## orthorhombic Cs2AgAsTe4 (Fddd), start: HSE06
G0W0 from HSE06 results
minimum direct G0W0 band gap (HSE06 starting point): 0.82 eV
minimum direct gap minus fundamental gap (G0W0 on HSE06): 0.00 eV